We ran r2SCAN on In_Ga substitutional defect at the interface between Pd(001) and GaAs(001) (1.56 × 10¹⁴ atoms per square centimeter) (remark: an idealized interface; this method failed its lab check on Si and Ge) and found that its energy relative to the main interface site (in place of Ga, in the interior of GaAs) is 0.09 eV, its energy relative to the main interface site (in place of Ga, in the seventh atomic layer of GaAs) is 0.07 eV, its energy relative to the main interface site (in place of Ga, in the third atomic layer of GaAs) is 0.00 eV and its energy relative to the main interface site (in place of Ga, in the first atomic layer of GaAs) is 0.14 eV.
We ran r2SCAN+rVV10 with HSE06 band edges on the MoSi2 (001)/AgScO2 (01-12) contact (remark: this method failed a lab check: a barrier's change between two metals on one substrate) and found that its electron barrier is 0.74 eV and its hole barrier is 2.78 eV.
We ran r2SCAN+rVV10 with HSE06 band edges on the RuAl (100)/AlGaAs2 (100) [zincblende (110)] contact (remark: this method failed a lab check: a barrier's change between two metals on one substrate) and found that its electron barrier is 0.94 eV and its hole barrier is 0.81 eV.
We ran r2SCAN with HSE06 band edges on AlGaN2 (000-1) contacted by MoAl5 (remark: this method failed its lab check) and found that its electron barrier is 1.05 eV and its hole barrier is 3.14 eV.
We ran r2SCAN with HSE06 band edges on Zn3La on a-ZrO2 (remark: a learned potential made the glass; doubtful) and found that its hole barrier is 4.272 eV.
When Pnma TiSi(001) on P-4m2 InGaSb2(100) [zincblende (110)] is calculated with r2SCAN+rVV10, the shortest distance across is 2.67 Å and the interface dipole is -0.22 eV.
We ran r2SCAN with HSE06 band edges on AlGaN2 (0001) contacted by TaIr3 (remark: this method failed its lab check) and found that its electron barrier is 2.29 eV and its hole barrier is 1.89 eV.
Experiment gives the interface of Si with InP a valence band offset of 0.57 eV (Si's edge is the higher, photoemission) and a conduction band offset of 0.41 eV (in size, (110) face, amorphous Si overlayer, photoemission). We ran r2SCAN+rVV10 with HSE06 band edges on the InP (100)/Si (100) interface and found that its valence offset (film less substrate) is -0.42 eV and its conduction offset (film less substrate) is -0.15 eV.